Ge3Sn [R3m] by rev-vdW-DF2 → V/N 27.3 Å3/atom